First-principles data

Calculations on Mn4ZnGaC2 (P-6m2) with PET-OMat-S (machine-learned potential) yield a cell volume per atom of 11.2 A^3/atom.

With PBEsol, we obtain for CuAsO4 (I41md, No. 109) a cell volume per atom of 9.6 A^3/atom.

Calculations on Hf4NO (P21/c, No. 14) with r2SCAN yield a cell volume per atom of 15.3 A^3/atom.

With PET-OMat-S (machine-learned potential), we obtain for Ga3AlP2SbAs (P1, No. 1) a cell volume per atom of 23.6 A^3/atom.

Calculations on InAl2P2As (Cm, No. 8) with PBEsol yield a cell volume per atom of 22.7 A^3/atom.

Calculations on Rb2Na3Br5 (C2/m, No. 12) with PET-OMat-S (machine-learned potential) yield a cell volume per atom of 34.2 A^3/atom.

With LDA, we obtain for Hf2MoSi2 (P4/mbm, No. 127) a cell volume per atom of 16.0 A^3/atom.

Calculations on La2Pd6Al (R-3m) with PBEsol yield a cell volume per atom of 18.6 A^3/atom.